Computed values

[r2SCAN+rVV10] Ce3Al2I2 in C2/m: number of electrons in occupied 5d states per Ce atom = 2.2, barycentre of the filled part of the Ce 5d band referenced to the Fermi energy = -2.04 eV, number of electrons in occupied 4f states per Ce atom = 1.2, barycentre of the filled part of the Ce 4f band referenced to the Fermi energy = -0.59 eV, number of electrons in occupied 3p states per Al atom = 2.2, barycentre of the filled part of the Al 3p band referenced to the Fermi energy = -1.92 eV
[r2SCAN] orthorhombic TiIr in Cmcm, No. 63: ε1 at 633 nm = 11, ε″(633 nm) = 29